Simulation summary

Q: What does DFT (PBEsol) give for ordered K0.5Li0.5HS (space group P-4m2, #115) (pressurized to 12 GPa)?
A: The electron effective mass is 0.30 m0.

Task: estimate the rev-vdW-DF2 result for AsCl3 (space group R-3, #148) (pressurized to 1 GPa).
Answer: electron effective mass 1.09 m0

Q: What does DFT (PBEsol) give for InGa2B2As5 (space group I-4m2, #119) (remark: doubtful: the gap is so narrow that the bands may be inverted)?
A: The electron effective mass is 0.07 m0.

Q: What does rSCAN give for cubic LaAlO3 ((111) biaxial strain, ε = +1.2%)?
A: The electron effective mass is 0.56 m0.